DFT results

Formula	Symmetry	Functional	Volumetric mass density [g/cm^3]	Decomposition energy (negative if stable) [meV per atom]	Total density of states (TDOS) at EF [per eV per atom]
ErScIn₆	#123	r2SCAN+rVV10	8.14	2	0.48